DFT results

Compound, Space group, Case, Functional, Remark, Result
TiBr4* dissociation into TiBr3* and Br* on Si-terminated C54 TiSi2(111) with 8.8 Si adatoms per nm², -, 1.36 nm² cell, harmonic transition-state theory on RPBE//rev-vdW-DF2, "may be too fast, as any rise to the separated fragments isn't counted; the reactant is unbound in this method, so this means little", log10 of the forward rate constant in s⁻¹ at 200 °C 7.9; log10 of the forward rate constant in s⁻¹ at 300 °C 8.7; log10 of the forward rate constant in s⁻¹ at 400 °C 9.3
reaction Al(EtCp)I2* → AlI2* + (EtCp)* on Al/Co-terminated CoAl(110), -, -, RPBE//rev-vdW-DF2, "a bond is so stretched that an adsorbate may be little more than its pieces; the program warned about an electronic state; the barrier may be far too high, as the path may not begin at the reactant's lowest pose", activation barrier relative to the adsorbed reactant 1.39 eV
amorphous Ga2O3, -, "O atom (of a hydroxyl; neighbours Ga at 2.01 Å (which has 5 O), Ga at 2.07 Å (5 O); H at 0.974 Å; 0.97 Å from the defect) at interstitial H (charge +1; as a hydroxyl; nearest metals Ga at 2.5 Å, Ga at 2.6 Å, Ga at 2.6 Å, Ga at 3.2 Å and Ga at 3.3 Å), 1 eV broadening, energy scale calibrated to ZnO's measured peak", r²SCAN with a full core hole, not checked against measurements; a learned potential made the glass, "σ_peak (O K-edge absorption, 1st of 2 peaks) 1.85 Mb; oxygen K-edge photoabsorption cross section at peak 2 of 2 0.66 Mb"
Sn on S's site in free-standing monolayer 1T-HfS2, -, -, HSE06, "depends on the cell's size; a lower bound, as the guest's own compounds aren't counted; not checked against measurements", "E_form (neutral, Hf-rich, α-Sn reservoir) 1.92 eV; E_form (neutral, S-rich, α-Sn reservoir) 4.57 eV"
the gas-phase ion-pair formation e⁻ + HfCl4(NH3) → HfCl4⁻ + NH3⁺ + e⁻, -, -, B2GP-PLYP-D3(BJ)//ωB97X-D3(BJ), not checked against measurements, thermodynamic threshold (T = 0 K) 9.98 eV
"(OH + H)/Si(100)-(2×1) (one pair per dimer, all OH on one side of the row)", -, "C atom (in C3H6O2; bonded to 3 H and C) of reacted EtCOOH (inserted into a surface Si-Si bond), coverage 0.85 per nm²", HSE06 ΔSCF on r²SCAN+rVV10 geometries, other products may be lower, "E_B(C 1s) (adsorbate-free surface E_vac = 0, calibrated to one experimental line) 289.32 eV"
α-cristobalite SiO2(101) with 4.9 single silanols per nm², -, "reaction O-TaCl4* + SiH4 → O-TaHCl3* + SiH3Cl (ligand swap with a co-reactant; following O-H* + TaCl5 → O-TaCl4* + HCl; the grafted Ta is bonded to one O and one OH of the surface), 1.63 nm² cell", transition-state theory on ωB97M-V//r²SCAN+rVV10, not checked against measurements, "log10 of the surface reaction rate constant in s⁻¹, starting from the adsorbed state, at 300 °C 2.0; log10 of the surface reaction rate constant in s⁻¹, starting from the adsorbed state, at 400 °C 3.5"
the reaction CHOH* → HCO* + H* on Rh(111), -, -, RPBE//rev-vdW-DF2, not checked against measurements, ΔE_rxn (species adsorbed separately) -0.38 eV
charge-compensated Ba-doped tetragonal ZrO2 (P42/nmc) with Ba on 3.12% of cation sites and vacancies on 1.56% of O sites, -, "clamped to the polar phase's (111) plane at 0% biaxial strain, in its own lowest orientation, one quasi-random Zr31BaO63 cell", r2SCAN, the same calculation in r2SCAN+rVV10 missed its lab check, total energy difference with respect to the Pca2_1 ferroelectric film 28.3 meV per formula unit
unsupported (-111) nanosheet comprising 3 cationic layers of m-ZrO2 (P21/c), -, bare, HSE06 on r²SCAN+rVV10 geometries, not checked against measurements, γ_surf (mean of both faces) 1.0 J/m²; energy with respect to the bulk monoclinic (P21/c) phase 482.5 meV per cation; absolute vacuum-level difference between the two surfaces 0.00 eV
rutile TiO2 with 2 La for Ti and 2 interstitial H in 8 formula units, -, "lowest arrangement found, stress-free, space group P1, the ideal rutile cell's axes a ≤ b", PBEsol, not checked against measurements; the rutile cell is probably only metastable; the rutile cell is partly reconstructed; functionals disagree on whether it's polar; undoped rutile TiO2 comes out much too soft; includes local shifts around the defects, average polar displacement of Ti along a 0.032 Å; mean Ti polar displacement along the b axis 0.034 Å; average polar displacement of Ti along c 0.082 Å
gaseous SbH, -, name: antimony monohydride, ωB97X-D3(BJ), -, zero-point energy E_ZP 0.123 eV; ω_e 1988 1/cm
amorphous InGaZnO4, -, "O atom (bonded to 1 In and 2 Ga; to 2 In and 2 Ga without the defect; 2.25 Å from the defect) at an O vacancy holding one H (charge +1; as H on metal; the missing O was bonded to 1 In and 2 Ga; nearest metals Ga at 1.9 Å, Ga at 2.1 Å, In at 2.3 Å, Zn at 2.8 Å and Zn at 3.1 Å)", HSE06 on r²SCAN geometries, such values missed their lab check; a learned potential made the glass; includes a lasting rearrangement of the glass, ¹⁷O quadrupolar coupling constant C_Q 5.43 MHz
cubic Cu, Fm-3m, "Cl-O pair (Cl on Cu's site and interstitial O), 108-site supercell, 2.57 Å apart, sharing no host neighbours, O beside 5 Cu", r2SCAN, not checked against measurements, binding energy (positive for attraction) 0.532 eV
Cl2/Ge(100)-(2×1)-H (one H bonded to each dimer atom), -, "coverage 0.78 per nm², reacted: split into 2 × Cl (on Ge), 1 Cl-Cl bond opened", rev-vdW-DF2//r²SCAN+rVV10, not checked against measurements; other products may be lower, reactive adsorption energy relative to the gas-phase molecule (negative = exothermic) -2.87 eV
cubic Mo, Im-3m, "free-standing 1.04 nm diameter [110] nanowire, 24 atoms per repeat", PBEsol on rescaled r²SCAN geometries, -, maximum magnetic moment per atomic site 0.10 μ_B; algebraically smallest magnetic moment on any atom (largest moment defined as positive) -0.01 μ_B; net magnetic moment per 24-atom cell (sum of atomic moments) 0.42 μ_B
β-Si3N4, P6_3/m, "phosphorus–oxygen complex (P_{Si}–O_{N}), charge -1, spin 1/2, on the N site with 3 Si at a mean 1.73 Å, about C1 symmetry, nucleus: P with 2 N at 1.74 to 1.76 Å, part of the defect and with the most spin", PBEsol on HSE06 geometries, this charge is never the stable one, ∫(ρ↑ − ρ↓) dV over the atom's Voronoi cell 0.528 electrons
the reaction CH3N(CH2)CH2* → CH3N(CH)CH2* + H* on Al/Ir-terminated IrAl(110), -, -, harmonic transition-state theory on r²SCAN+rVV10//rev-vdW-DF2, the same calculation in rev-vdW-DF2 missed its lab check on barriers, "log10 of the forward rate constant in s⁻¹ at 200 °C 4.0; log10 of the forward rate constant in s⁻¹ at 300 °C 5.6; log10 of the forward rate constant in s⁻¹ at 400 °C 6.7; log10 of the reverse rate constant in s⁻¹ at 300 °C, per site at unit coverages 0.6"
gas-phase reaction PtF6 → PtF5 + F, -, -, r²SCAN+rVV10//PBE0-D3(BJ), not checked against measurements; spin-orbit coupling is treated only roughly, reaction enthalpy Δ_rH at T = 298 K 275.6 kJ mol⁻¹
interstitial C at the (211) twin boundary in θ-CuAl2, -, 2.71 solute atoms per nm², r2SCAN, may include another fault beside the boundary; the solute changed the boundary's structure, "min. C-Al interatomic distance, d_min 2.03 Å; Bader charge of the C solute -3.32 e; GB expansion along the plane normal, referenced to the clean GB 0.02 Å"
amorphous Al2O3 with 7.2 OH per nm², -, "reaction O-H* + SiH3Cl → O-SiH2Cl* + H2, 1.11 nm² cell", optB88-vdW//r²SCAN+rVV10, r2SCAN+rVV10 missed its lab check on barriers; a higher saddle may lie on the way; includes a surface proton's move; one patch of a glass that a learned potential made; other bonds change too; the slab has a lower form, "E_TS − E_IS, with the adsorbed state as initial state (IS) 1.05 eV"
"hydrogen abstraction from CH3CH2OH* by acac*, yielding CH3CH2O* and Hacac*, on Ru(0001)", -, "Hacac: acetylacetone (enol), acac: acetylacetonate", RPBE//rev-vdW-DF2, -, transition-state energy relative to the separately adsorbed reactants 0.21 eV
CpH on the Si/Ti-terminated Ti5Si3(0001) surface, -, -, RPBE//rev-vdW-DF2, the same calculation in rev-vdW-DF2 missed its lab check; its magnetic state may differ from rev-vdW-DF2's; the program warned about an electronic state, adsorption energy E_ads (negative = bound) -0.77 eV; ΔE_form (ref. CH4(g) and H2(g)) 5.73 eV
CaF2-type Al2Pt, -, r2SCAN structure, r²SCAN + Boltzmann transport with a constant mean free path, not checked against measurements, "three-axis-averaged transverse orbital Δρ/ρ(0) at Bℓ = 100 T nm (ℓ the mean free path) 0.35 %; three-axis-averaged transverse orbital Δρ/ρ(0) at Bℓ = 1000 T nm (ℓ the mean free path) 14 %; orbital magnetoresistance with field parallel to current (average of three axes, B times mean free path = 100 T nm) 0.31 %; orbital magnetoresistance with field parallel to current (average of three axes, B times mean free path = 1000 T nm) 9.5 %"
GaN, -, "scandium–magnesium complex (Sc_{Ga}–Mg_{Ga}), charge -1, Cs symmetry, local vibrational mode: the highest of 3, in a phonon gap", PBEsol at r²SCAN's lattice, "its lab check passed, but had no case like this", harmonic wavenumber 369 1/cm
a-In–Ga–Zn–O with cation ratio In:Ga:Zn = 5:1:3, -, "O atom (bonded to 3 In at 2.07 to 2.12 Å), defect-free, quenched sample 4", LAK on r²SCAN geometries, such values missed their lab check; a learned potential made the glass, ¹⁷O quadrupolar coupling constant C_Q 3.52 MHz
the gas-phase reaction ScCp2(NEt2) → ScCp2 + NEt2, -, -, PBE0-D3(BJ), not checked against measurements, bond dissociation enthalpy (BDE) at 298 K 290.2 kJ mol⁻¹; entropy change of the reaction at 298 K and 1 bar 226 J/(mol K)
OH-for-Te substitution in a suspended 2H-MoTe2 monolayer, -, -, r²SCAN+rVV10+SOC, the same atoms are lower as another defect; such values missed their lab check, transition level ε(+/0) measured from the VBM 0.62 eV; donor ionization energy (+/0) 0.42 eV; (+1/0) charge transition level relative to the vacuum level -4.33 eV; acceptor ionization energy (0/-) 1.07 eV; transition level ε(0/-) measured down from the CBM -0.03 eV; (0/-1) charge transition level relative to the vacuum level -3.88 eV
one Cu atom on free-standing monolayer 1H-MoS2 with O in place of one S of the upper face, -, -, r²SCAN+rVV10, this method missed its lab check, "maximum binding energy over all sites, relative to the free atom (positive = bound) 1.79 eV; E_TS (through-sheet penetration, free atom = 0) 2.64 eV; formation energy at the most stable site, referenced to bulk Cu 2.35 eV; E_TS for penetration vs. bulk Cu 6.78 eV; energy at the most stable site relative to an adatom on the pristine sheet -0.01 eV; ΔE_TS for passing through the sheet (ref. adatom on pristine sheet) 4.42 eV"
gas-phase silylation reaction Si(CH3)4 + Si2H6 → CH3Si(CH3)2SiH3 + SiH3CH3, -, -, ωB97X-D3(BJ), -, internuclear separation of the reacting Si–C bond in the first reactant 1.88 Å; MBO(Si–C) for the reacting bond in the first reactant 1.12; atomic charge of Si in the first reactant from Hirshfeld population analysis 0.39 e; bond length r(Si–Si) for the reacting bond of reactant 2 2.33 Å; second-reactant Si–Si Mayer bond order for the bond that reacts 0.95; reaction-site Si charge in the second reactant from Hirshfeld population analysis 0.2 e
24-formula-unit anatase TiO2 cell containing 2 La_Ti and 1 oxygen vacancy (V_O), -, "lowest arrangement found, stress-free, space group Pmm2, the ideal anatase cell's axes a ≤ b, single domain at 0 K and fixed strain", r²SCAN+rVV10 with PBEsol's Born charges and ε∞, "this method missed its lab check; the anatase cell is partly reconstructed; the cell is polar, so this may be a frozen ferroelectric's response; its symmetry isn't settled", mean zero-frequency dielectric permittivity ε(0) 48.7; static dielectric constant ε_0 in the a direction 63.1; static dielectric constant along b 56.5; static dielectric tensor component ε_cc 26.3
a-InGaO (In:Ga = 3:1), -, "In atom (neighbours O at 2.11, 2.14, 2.15, 2.21, 2.34 and 2.40 Å; nearest metal In at 3.24 Å; 2.05 Å from the defect) at an O vacancy (charge +2; the missing O was bonded to 2 In and 1 Ga; nearest metals In at 2.1 Å, Ga at 2.4 Å, In at 2.8 Å, In at 3.1 Å and In at 3.5 Å)", r²SCAN ΔSCF, "not checked against measurements; a learned potential made the glass; includes a lasting rearrangement of the glass; without the cell's charged background, about 0.2 eV higher per unit of positive charge", In 3d BE shift vs. mean In BE of the defect-free film 0.36 eV